{"compound": "FeIn(BO3)2", "space_group": "R-3", "system": "at 300 K", "method": "r2SCAN+U", "force from third-order IFCs as % of that from second-order IFCs at classical thermal displacements": 13, "percentage contribution of four-phonon processes to the scattering of heat-carrying phonons": 3, "percentage contribution of tunneling to thermal conductivity": 2}
{"compound": "Mg2ZnS3", "space_group": "Cc", "system": "at 300 K", "method": "r2SCAN", "force from third-order IFCs as % of that from second-order IFCs at classical thermal displacements": 21, "percentage contribution of four-phonon processes to the scattering of heat-carrying phonons": 8}
{"compound": "cubic NaBa₄Sb₃O₁₂", "space_group": "Im3̄m", "system": "T = 300 K", "method": "r2SCAN", "force from third-order IFCs as % of that from second-order IFCs at classical thermal displacements": 17, "percentage contribution of four-phonon processes to the scattering of heat-carrying phonons": 10, "percentage contribution of tunneling to thermal conductivity": 14}
{"compound": "monoclinic La₂Se₃ (lanthanum(III) selenide)", "space_group": "P2₁/m", "system": "T = 300 K", "method": "r2SCAN+rVV10", "force from third-order IFCs as % of that from second-order IFCs at classical thermal displacements": 18, "percentage contribution of four-phonon processes to the scattering of heat-carrying phonons": 5, "percentage contribution of tunneling to thermal conductivity": 6}